Computed values

Compound & System & Functional & Remark & Result \\
\hline
a-InGaO (In:Ga = 1:1) & O atom (bonded to 1 In and 2 Ga; 3.74 Å from the defect) (the lower in coupling of 2 such) at interstitial H (charge +1; as a hydroxyl; nearest metals Ga at 2.3 Å, Ga at 2.3 Å, Ga at 2.5 Å, Ga at 2.9 Å and In at 3.2 Å) & r²SCAN & such values missed their lab check; a learned potential made the glass & quadrupole coupling C_Q of ¹⁷O 5.31 MHz; field-gradient asymmetry η 0.44 \\
amorphous InGaZnO4 & O atom (bonded to 1 In, 1 Ga and 1 Zn; 2.95 Å from the defect) at an O vacancy holding one H (charge +1; as H on metal; the missing O was bonded to 3 In; nearest metals In at 2.0 Å, In at 2.1 Å, In at 2.3 Å, Zn at 3.1 Å and In at 3.1 Å) & r²SCAN & such values missed their lab check; a learned potential made the glass & quadrupole coupling C_Q of ¹⁷O 4.48 MHz; field-gradient asymmetry η 0.19 \\
In-Ga-Zn oxide (amorphous, 4:1:1 metal atomic ratio) & O atom (bonded to 2 In and 1 Ga at 1.85 to 2.05 Å), defect-free, quenched sample 2 & r²SCAN & such values missed their lab check; a learned potential made the glass & quadrupole coupling C_Q of ¹⁷O 4.46 MHz; field-gradient asymmetry η 0.13 \\
amorphous Ga-Zn oxide (Ga:Zn = 1:2) & O atom (bonded to 1 Ga and 3 Zn; 3.96 Å from the defect) at interstitial H (charge -1; as a hydroxyl; nearest metals Zn at 2.4 Å, Ga at 2.4 Å, Zn at 2.4 Å, Zn at 2.7 Å and Zn at 2.7 Å) & r²SCAN & such values missed their lab check; a learned potential made the glass; metals trap two of the electrons, and in HSE06 such forms are almost never as stable as charge +1 & quadrupole coupling C_Q of ¹⁷O 2.34 MHz; field-gradient asymmetry η 0.35 \\
a-GaZnO (Ga:Zn = 1:5) & O atom (bonded to 1 Ga and 3 Zn; 2.51 Å from the defect) at interstitial H (charge +1; as a hydroxyl; nearest metals Zn at 2.3 Å, Zn at 2.4 Å, Zn at 2.5 Å, Zn at 2.7 Å and Zn at 2.7 Å) & HSE06 on r2SCAN geometries & such values missed their lab check; a learned potential made the glass; includes a lasting rearrangement of the glass & quadrupole coupling C_Q of ¹⁷O -2.54 MHz \\
amorphous In-Ga-Zn oxide (In:Ga:Zn = 1:1:2) & O atom (of a hydroxyl; neighbours In at 2.17 Å (which has 5 O), Zn at 2.26 Å (6 O), In at 2.27 Å (5 O); H at 0.971 Å; 0.97 Å from the defect) at interstitial H (charge +1; as a hydroxyl; nearest metals In at 2.5 Å, In at 2.6 Å, Zn at 2.7 Å, In at 2.8 Å and Zn at 2.8 Å) & LAK on r2SCAN geometries & such values missed their lab check; a learned potential made the glass & quadrupole coupling C_Q of ¹⁷O -6.79 MHz; field-gradient asymmetry η 0.19 \\
amorphous In-Ga-Zn oxide (In:Ga:Zn = 1:3:6) & O atom (bonded to 1 Ga and 3 Zn; 3.99 Å from the defect) at an O vacancy holding two H (charge +2; as one H on metal and a hydroxyl; the missing O was bonded to 1 In, 1 Ga and 2 Zn; nearest metals Ga at 1.9 Å, Zn at 2.0 Å, Zn at 2.2 Å, In at 3.1 Å and Ga at 3.5 Å) & LAK on r2SCAN geometries & such values missed their lab check; a learned potential made the glass & quadrupole coupling C_Q of ¹⁷O 3.04 MHz \\
In-Ga-Zn oxide (amorphous, 3:1:1 metal atomic ratio) & O atom (bonded to 2 In and 1 Ga; 1.94 Å from the defect) at interstitial H (charge -1; as a hydroxyl; nearest metals In at 2.7 Å, In at 2.7 Å, In at 2.9 Å, In at 3.0 Å and Ga at 3.0 Å) & HSE06 on r2SCAN geometries & such values missed their lab check; a learned potential made the glass; metals trap two of the electrons, and in HSE06 such forms are almost never as stable as charge +1; the sign means little, as η is near 1 & quadrupole coupling C_Q of ¹⁷O -3.08 MHz \\
a-GaZnO (Ga:Zn = 1:1) & O atom (bonded to 1 Ga and 2 Zn; 2.52 Å from the defect) at an O vacancy holding two H (charge +2; as one H on metal and a hydroxyl; the missing O was bonded to 2 Ga and 1 Zn; nearest metals Ga at 1.7 Å, Ga at 2.1 Å, Zn at 2.2 Å, Zn at 3.3 Å and Zn at 3.5 Å) & HSE06 on r2SCAN geometries & such values missed their lab check; a learned potential made the glass & quadrupole coupling C_Q of ¹⁷O 4.78 MHz \\
a-InZnO (In:Zn = 1:1) & O atom (bonded to 3 In and 1 Zn; 3.50 Å from the defect) at an O vacancy (charge 0; the missing O was bonded to 3 In and 1 Zn; nearest metals Zn at 1.8 Å, In at 2.0 Å, In at 2.5 Å, In at 2.7 Å and Zn at 2.8 Å) & HSE06 on r2SCAN geometries & such values missed their lab check; a learned potential made the glass & quadrupole coupling C_Q of ¹⁷O -3.85 MHz \\
In-Ga-Zn oxide (amorphous, 2:1:2 metal atomic ratio) & O atom (bonded to 3 In; to 3 In and 1 Ga without the defect; 3.32 Å from the defect) at an O vacancy holding one H (charge -1; as H on metal; the missing O was bonded to 3 In and 1 Ga; nearest metals Ga at 1.6 Å, In at 2.2 Å, In at 2.4 Å, In at 2.5 Å and Ga at 3.4 Å) & HSE06 on r2SCAN geometries & such values missed their lab check; a learned potential made the glass; it may ionize in a larger cell; metals trap two of the electrons, and in HSE06 such forms are almost never as stable as charge +1; includes a lasting rearrangement of the glass & quadrupole coupling C_Q of ¹⁷O 5.30 MHz \\
a-InZnO (In:Zn = 1:3) & O atom (bonded to 4 Zn at 1.93 to 2.01 Å), defect-free, quenched sample 2 & r2SCAN with semicore states & such values missed their lab check; a learned potential made the glass & quadrupole coupling C_Q of ¹⁷O 2.16 MHz \\
a-InZnO (In:Zn = 5:1) & O atom (bonded to 4 In; 3.30 Å from the defect) at interstitial H (charge -1; as a hydroxyl; nearest metals In at 2.7 Å, In at 2.8 Å, In at 2.8 Å, In at 2.8 Å and In at 2.9 Å) & LAK on r2SCAN geometries & such values missed their lab check; a learned potential made the glass; metals trap two of the electrons, and in HSE06 such forms are almost never as stable as charge +1; includes a lasting rearrangement of the glass & quadrupole coupling C_Q of ¹⁷O 2.72 MHz \\
In-Ga-Zn oxide (amorphous, 3:1:2 metal atomic ratio) & O atom (bonded to 4 In; 3.49 Å from the defect) at an O vacancy (charge +2; the missing O was bonded to 3 In and 1 Zn; nearest metals Zn at 1.9 Å, In at 2.3 Å, In at 2.4 Å, In at 2.6 Å and In at 3.4 Å) & HSE06 on r2SCAN geometries & such values missed their lab check; a learned potential made the glass; includes a lasting rearrangement of the glass & quadrupole coupling C_Q of ¹⁷O -1.36 MHz \\
amorphous In-Ga-Zn oxide (In:Ga:Zn = 4:2:3) & O atom (bonded to 2 In and 1 Zn at 1.99 to 2.04 Å), defect-free, quenched sample 2 & r2SCAN with semicore states & such values missed their lab check; a learned potential made the glass & quadrupole coupling C_Q of ¹⁷O 5.96 MHz \\
amorphous In-Ga-Zn oxide (In:Ga:Zn = 10:1:1) & O atom (bonded to 4 In; 2.65 Å from the defect) at interstitial H (charge -1; as H on metal; nearest metals In at 1.9 Å, In at 2.2 Å, In at 2.6 Å, In at 3.2 Å and In at 3.3 Å) & r²SCAN & such values missed their lab check; a learned potential made the glass; usually not the lowest form at this charge & quadrupole coupling C_Q of ¹⁷O 1.19 MHz; field-gradient asymmetry η 0.73 \\